compound & symmetry & functional & shear modulus [GPa] & Young's modulus [GPa] \\
\hline
pyrochlore Mn₂Sc₂O₇ & - & r²SCAN & 132 & 333 \\
NaBaCe2(CO3)4F & P63/mmc & r2SCAN+U & 35 & 91 \\